## tantalum nickel silicide TaNi6Si4 [No. 187]
PET-OMat-S (machine-learned potential) results
isotropic shear modulus μ (Hill approximation): 74.17 GPa
VRH Young's modulus: 197.4 GPa
c11: 273.2 GPa
c12: 146.5 GPa
c13: 157.2 GPa
c33: 280.0 GPa

## TiTaMoRu3 [P3m1]
PET-MAD-S 1.6 (machine-learned potential) results
remark: doubtful: the cell is unstable against strain in DFT
isotropic shear modulus μ (Hill approximation): 32.43 GPa
VRH Young's modulus: 92.06 GPa
c11: 276.4 GPa
c12: 152.4 GPa
c13: 143.0 GPa
c33: 285.7 GPa

## ordered CsAuZnTe1.5Se0.5 [No. 8]
PET-MAD-S 1.6 (machine-learned potential) results
isotropic shear modulus μ (Hill approximation): 7.02 GPa
VRH Young's modulus: 18.70 GPa
maximum phonon frequency at Γ (simulation cell): 207.2 cm⁻¹
formation energy referenced to the Cmme phases of CsAuZnSe2 and CsAuZnTe2: 4.136 meV/atom
VRH Poisson's ratio: 0.332
longitudinal wave velocity of the polycrystalline aggregate: 2.118 km/s

## Mo3Al5 intermetallic [No. 65]
PET-OMAD-S (machine-learned potential) results
isotropic shear modulus μ (Hill approximation): 72.19 GPa
VRH Young's modulus: 188.3 GPa
VRH Poisson's ratio: 0.305
longitudinal wave velocity of the polycrystalline aggregate: 6.579 km/s
speed of sound (shear waves, polycrystal): 3.488 km/s
Debye temperature from elastic constants: 472.8 K

## Al2GaPAs2 [No. 119]
PET-MAD-S 1.6 (machine-learned potential) results
isotropic shear modulus μ (Hill approximation): 42.02 GPa
VRH Young's modulus: 104.9 GPa
c11: 133.4 GPa
c12: 24.41 GPa
c13: 50.79 GPa
c33: 106.6 GPa

## ScBiSe [I4/mmm]
DFT-PBEsol results
isotropic shear modulus μ (Hill approximation): 27.05 GPa
VRH Young's modulus: 71.66 GPa
c11: 120.1 GPa
c12: 73.55 GPa
c13: 25.93 GPa
c33: 127.2 GPa

## Ru4Al3Sn intermetallic [No. 47]
PET-OMat-S (machine-learned potential) results
isotropic shear modulus μ (Hill approximation): 95.36 GPa
VRH Young's modulus: 245.5 GPa
VRH Poisson's ratio: 0.287
longitudinal wave velocity of the polycrystalline aggregate: 6.064 km/s
speed of sound (shear waves, polycrystal): 3.311 km/s
Debye temperature from elastic constants: 451.8 K

## MgAgZn intermetallic [No. 187]
PET-MAD-S 1.6 (machine-learned potential) results
isotropic shear modulus μ (Hill approximation): 36.31 GPa
VRH Young's modulus: 93.34 GPa
c11: 148.9 GPa
c12: 68.14 GPa
c13: 30.22 GPa
c33: 113.7 GPa